DFT results

When slip by 1/6[11-2] on (111) in Ni3Si (space group Pm-3m) (between atomic planes 2.00 Å apart) is calculated with LDA on r2SCAN geometries (remark: not checked against measurements; the energy rises all the way to the end), the unstable stacking fault energy (relaxed only along the normal) is 727 mJ/m².
When slip by 1/3[-1100] on (0001) in SiC (space group P63mc) (4H polytype, in the glide set, under 2% compressive biaxial strain in the plane) is calculated with PBEsol on r2SCAN geometries (remark: not checked against measurements), the unstable stacking fault energy (relaxed only along the normal) is 3301 mJ/m² and the fault energy after the whole slip (relaxed only along the normal) is 20.7 mJ/m².
We ran LDA on r2SCAN geometries on slip by 1/2[1-10] on (111) in Ge (space group Fd-3m) (in the shuffle set, with 2×10²⁰ free holes per cm³) (remark: not checked against measurements) and found that its unstable stacking fault energy (relaxed only along the normal) is 1249 mJ/m².
We ran HSE06 on r2SCAN geometries on slip by 1/3[-12-10] on (10-10) in ZnO (space group P63mc) (between atomic planes 1.86 Å apart, under 2% compressive biaxial strain in the plane) (remark: not checked against measurements) and found that its unstable stacking fault energy (relaxed only along the normal) is 1044 mJ/m².
We ran LDA on r2SCAN geometries on slip along [100] on the (001) plane of cubic cobalt monosilicide (space group P213) (cut between adjacent atomic planes with a spacing of 1.28 Å) (remark: not checked against measurements) and found that its unstable stacking fault energy (also relaxed sideways) is 2026 mJ/m².
We ran HSE06 on r2SCAN geometries on shear displacement of 1/2[1-10] across the (111) slip plane in cubic boron arsenide (space group F-43m) (shuffle set, free-hole concentration of 2×10²⁰ cm⁻³) (remark: not checked against measurements) and found that its unstable stacking fault energy (also relaxed sideways) is 3145 mJ/m².
When shear displacement of 1/6[11-2] across the (111) slip plane in cubic indium arsenide (space group F-43m) (glide-set plane, compressed 3% along the slip-plane normal, with the work term of that constant normal stress included in the energy) is calculated with LDA on r2SCAN geometries (remark: not checked against measurements), the unstable stacking fault energy (relaxed only along the normal) is 1210 mJ/m² and the fault energy after the whole slip (relaxed only along the normal) is 46.3 mJ/m².
When slip by 1/2[1-10] on (111) in BN (space group F-43m) (in the shuffle set, with 10×10²⁰ free holes per cm³) is calculated with r2SCAN (remark: not checked against measurements), the unstable stacking fault energy (also relaxed sideways) is 6766 mJ/m² and the fraction of the slip at the energy's maximum (also relaxed sideways) is 0.5.
We ran HSE06 on r2SCAN geometries on shear displacement of 1/6[11-2] across the (111) slip plane in cubic gallium phosphide (space group F-43m) (glide-type plane, not shuffle) (remark: not checked against measurements) and found that its unstable stacking fault energy (relaxed only along the normal) is 1447 mJ/m² and its fault energy after the whole slip (relaxed only along the normal) is 35.1 mJ/m².
When shear displacement of 1/3[11-20] across the (0001) slip plane in hexagonal vanadium aluminum carbide (space group P63/mmc) (cut between adjacent atomic planes with a spacing of 2.16 Å) is calculated with PBEsol on r2SCAN geometries (remark: not checked against measurements), the unstable stacking fault energy (relaxed only along the normal) is 1740 mJ/m².
We ran PBEsol on r2SCAN geometries on shear displacement of 1/2[01-1] across the (011) slip plane in orthorhombic titanium disilicide (space group Fddd) (interplanar spacing at the slip plane 2.08 Å, lattice parameters b < a < c) (remark: not checked against measurements) and found that its unstable stacking fault energy (relaxed only along the normal) is 2196 mJ/m².
When slip by 1/6[11-2] on (111) in CdSe (space group F-43m) (in the glide set) is calculated with PBEsol on r2SCAN geometries (remark: not checked against measurements), the unstable stacking fault energy (relaxed only along the normal) is 602 mJ/m² and the fault energy after the whole slip (relaxed only along the normal) is 6.8 mJ/m².
When shear displacement of 1/2[1-11] across the (110) slip plane in cubic ruthenium monosilicide (space group Pm-3m) is calculated with RPBE on r2SCAN geometries (remark: not checked against measurements; the energy rises all the way to the end), the unstable stacking fault energy (relaxed only along the normal) is 1343 mJ/m².
We ran r2SCAN on shear displacement of 1/6[11-2] across the (111) slip plane in cubic gallium antimonide (space group F-43m) (glide set, ε_∥ = +2% (biaxial, in the slip plane, tension positive)) (remark: not checked against measurements) and found that its unstable stacking fault energy (relaxed only along the normal) is 1028 mJ/m², its fraction of the slip at the energy's maximum (relaxed only along the normal) is 0.5, its greatest restoring stress (relaxed only along the normal) is 13.32 GPa and its fault energy after the whole slip (relaxed only along the normal) is 62.0 mJ/m².
We ran RPBE on r2SCAN geometries on slip along [0001] on the (01-10) plane of hexagonal molybdenum monocarbide (space group P-6m2) (remark: not checked against measurements) and found that its unstable stacking fault energy (relaxed only along the normal) is 2198 mJ/m².
We ran r2SCAN on slip by [0001] on (01-10) in NbSi2 (space group P6222) (between atomic planes 0.66 Å apart) (remark: not checked against measurements) and found that its unstable stacking fault energy (relaxed only along the normal) is 3050 mJ/m², its fraction of the slip at the energy's maximum (relaxed only along the normal) is 0.25 and its greatest restoring stress (relaxed only along the normal) is 35.88 GPa.
We ran r2SCAN on shear displacement of 1/2[110] across the (001) slip plane in cubic gallium arsenide (space group F-43m) (cut between adjacent atomic planes with a spacing of 1.42 Å) (remark: not checked against measurements) and found that its unstable stacking fault energy (relaxed only along the normal) is 2273 mJ/m², its fraction of the slip at the energy's maximum (relaxed only along the normal) is 0.5 and its greatest restoring stress (relaxed only along the normal) is 20.31 GPa.
We ran PBEsol on r2SCAN geometries on slip along [001] on the (110) plane of cubic nickel monoaluminide (space group Pm-3m) (remark: not checked against measurements) and found that its unstable stacking fault energy (also relaxed sideways) is 749 mJ/m².
We ran LDA on r2SCAN geometries on slip along [100] on the (001) plane of cubic nickel disilicide (space group Fm-3m) (cut at d = 1.39 Å, normal strain ε_⊥ = +3% (tension positive), with the work term of the constant normal stress included) (remark: not checked against measurements) and found that its unstable stacking fault energy (also relaxed sideways) is 1450 mJ/m².
We ran LDA on r2SCAN geometries on shear displacement of 1/3[-1-123] across the (11-22) slip plane in hexagonal magnesium (space group P63/mmc) (remark: not checked against measurements) and found that its unstable stacking fault energy (relaxed only along the normal) is 544 mJ/m².
When slip along [0001] on the (01-10) plane of hexagonal tungsten carbide (space group P-6m2) is calculated with r2SCAN (remark: not checked against measurements), the unstable stacking fault energy (relaxed only along the normal) is 3077 mJ/m², the fraction of the slip at the energy's maximum (relaxed only along the normal) is 0.5 and the greatest restoring stress (relaxed only along the normal) is 39.07 GPa.
We ran PBEsol on r2SCAN geometries on shear displacement of 1/2[1-10] across the (111) slip plane in cubic silicon (space group Fd-3m) (shuffle-set slip, in-plane biaxial strain of +2% (positive = tensile)) (remark: not checked against measurements) and found that its unstable stacking fault energy (relaxed only along the normal) is 1521 mJ/m².
When slip along [010] on the (001) plane of orthorhombic dinickel silicide (space group Pnma) (interplanar spacing at the slip plane 0.61 Å, lattice parameters b < a < c) is calculated with RPBE on r2SCAN geometries (remark: not checked against measurements), the unstable stacking fault energy (relaxed only along the normal) is 1444 mJ/m².
We ran r2SCAN on slip by 1/2[1-10] on (110) in ZrC (space group Fm-3m) (remark: not checked against measurements) and found that its unstable stacking fault energy (relaxed only along the normal) is 2116 mJ/m², its fraction of the slip at the energy's maximum (relaxed only along the normal) is 0.5 and its greatest restoring stress (relaxed only along the normal) is 21.09 GPa.